Computed values

VOBr2 (space group Immm, #71), nanosheet, thickness of 2 layers
functional: r2SCAN+D3(BJ)
largest atomic spin magnetic moment: 0.906 μB

CoZrBC (space group P4/nmm, #129), (100) surface, 8.4 Å thick film
functional: r²SCAN
DOS within ~0.2 eV of EF: 0.463 states/eV per atom

Bi2OS2 (space group P4/nmm, #129), carbon-for-sulfur substitution (4-fold site), 25% C-doped
functional: rVV10
a: 3.961 Å
unit-cell edge length c: 13.92 Å
relative change in volume per atom: -4.175 %

RhRuHf2 (space group P4/mmm, #123)
functional: BLYP
ΘD (elastic): 247.5 K

Ni4PtMo (space group F-43m, #216), neutral molybdenum antisite on the nickel site, relative to the pure elements, supercell of 24 atoms
functional: r2SCAN+rVV10
energy of formation: 0.86 eV

Co2UGe2 (space group I4/mmm, #139)
functional: HSE06
DOS within ~0.4 eV of EF: 0.441 states/eV per atom
spin polarisation near the Fermi level: -25.49 %
largest atomic spin magnetic moment: 1.773 μB

InZrSc (space group I4mm, #107), (100) surface, 4.9 Å thick film
functional: r²SCAN
γ_surf: 1.58 J m⁻²

MgLaAgIn (space group F-43m), (110) surface, 7.7 Å film
functional: HSE06
electron work function: 3.52 eV

NiPtCa2N (space group P4/mmm, #123), palladium-for-platinum substitution, 1 out of 6
functional: rev-vdW-DF2
DOS within ~0.4 eV of EF: 0.401 states/eV per atom

SnCd2GePSb3 (space group P1, #1)
functional: PET-OMAD-S (machine-learned potential)
transverse elastic wave velocity in the polycrystal: 1.896 km/s
ΘD (elastic): 203.3 K

ordered Cd0.6Zn0.4S (space group Imm2, #44), (100) surface, 5.9 Å thick film
functional: r²SCAN
γ_surf: 0.51 J m⁻²

Hf4BN3 (space group Pm-3m, #221), neutral nitrogen interstitial, 32-atom supercell
functional: LDA
DOS within ~0.4 eV of EF: 0.249 states/eV per atom

Ru5Ir6Co (space group Immm)
functional: vdW-DF2
remark: doubtful: it includes the strain energy of another functional's geometry
enthalpy of formation: 0.12 eV atom⁻¹

Zn2Co3Ge2 (space group R-3m, #166)
functional: GGA-PBEsol
DOS within ~0.2 eV of EF: 0.671 states/eV per atom
Voigt–Reuss–Hill shear modulus: 71.48 GPa
Hill Young's modulus EH: 187.4 GPa
elastic stiffness constant C11: 300.3 GPa
elastic stiffness constant C12: 148.3 GPa
elastic stiffness constant C13: 92.88 GPa

IrCa6Sr2 (space group Fm-3m, #225), (111) surface, 6.5 Å thick film
functional: optB88-vdW
remark: doubtful
electron work function: 1.67 eV

Y4SeS4 (space group P-1, #2)
functional: MACE-MPA-0 (machine-learned potential)
volume per atom: 24.6 Å³/atom